First-principles data

| Formula | Case | Method | Remark | Change in the electron barrier on polarization switching (pointing away from the electrode minus toward it) [eV] |
|---|---|---|---|---|
| short-circuited RuO2(110)/P4mm-BaTiO3(001)/RuO2(110) heterostructure with O-terminated RuO2 at both interfaces | 11 cation planes thick, ending in BaO, rutile RuO2 strained to fit the film, single domain | RPBE on r²SCAN+rVV10 geometries | the same calculation in r2SCAN+rVV10 missed its lab check; an interface reacted; sensitive to spin; includes any change in the interface's bonding | 0.09 |